Computed values

At the HSE06 on r²SCAN geometries level, a Zn atom (neighbours O at 1.95, 1.98, 1.98 and 1.99 Å; H at 1.94 Å; nearest metal Ga at 2.95 Å; 1.94 Å from the defect) at interstitial H (charge 0; as H on metal; nearest metals Zn at 1.8 Å, Zn at 1.9 Å, Ga at 2.5 Å, Zn at 2.8 Å and Ga at 3.2 Å) in a-InGaZnO₄ cooled at a rate of 3 × 10¹² K/s (remark: a learned potential made the glass; the structure isn't a minimum in HSE06; this form is never the stable one in HSE06) shows a Ns↑ − Ns↓ in the atom's PAW sphere of -0.006 electrons, a p-projected spin density integrated over the atomic PAW sphere of 0.001 electrons and a nd↑ − nd↓ in the atom's PAW sphere of 0.044 electrons. According to HSE06 on r²SCAN geometries, an O atom (neighbours Ga at 1.88 Å (which has 5 O), Ga at 1.94 Å (5 O), Ga at 2.00 Å (4 O), Ga at 2.22 Å (5 O); 2.22 Å from the defect) at an O vacancy (charge +1; the missing O was bonded to 3 Ga; nearest metals Ga at 1.7 Å, Ga at 1.9 Å, Ga at 2.4 Å, Ga at 3.3 Å and Ga at 3.6 Å) in amorphous Ga2O3 (remark: a learned potential made the glass; this form is never the stable one in HSE06) has a Ns↑ − Ns↓ in the atom's PAW sphere of 0.010 electrons and a p-projected spin density integrated over the atomic PAW sphere of 0.046 electrons. According to r2SCAN, a Ga atom (neighbours O at 1.83, 1.85 and 1.87 Å; nearest metal Zn at 2.88 Å; 1.8 Å from the defect) with the most spin in its sphere at an O vacancy (charge +1; the missing O was bonded to 1 Ga and 2 Zn; nearest metals Ga at 1.8 Å, Zn at 2.1 Å, Zn at 2.2 Å, Ga at 2.9 Å and Ga at 3.3 Å) in non-crystalline Ga-Zn oxide of metal composition Ga:Zn = 1:1 (remark: a learned potential made the glass; this form is never the stable one in HSE06) has a Ns↑ − Ns↓ in the atom's PAW sphere of 0.057 electrons, a p-projected spin density integrated over the atomic PAW sphere of 0.059 electrons and a nd↑ − nd↓ in the atom's PAW sphere of 0.019 electrons. According to r2SCAN, a Zn atom (neighbours O at 1.90, 1.93, 2.06 and 2.33 Å; H at 1.99 Å; nearest metal Zn at 2.89 Å; 1.99 Å from the defect) at interstitial H (charge 0; as H on metal; nearest metals Zn at 1.7 Å, Zn at 2.0 Å, Zn at 2.5 Å, In at 2.6 Å and Zn at 3.0 Å) in non-crystalline In–Ga–Zn oxide with [In]:[Ga]:[Zn] = 5:1:6 (remark: a learned potential made the glass; the structure isn't a minimum in HSE06; this form is never the stable one in HSE06) has a Ns↑ − Ns↓ in the atom's PAW sphere of -0.005 electrons, a p-projected spin density integrated over the atomic PAW sphere of 0.003 electrons and a nd↑ − nd↓ in the atom's PAW sphere of 0.026 electrons.